First-principles data

Formula  Symmetry  Case  Method  Ionization potential [eV]
(001) AlGaP2 surface  P2/m  film thickness 6.5 Å  TASK  5.82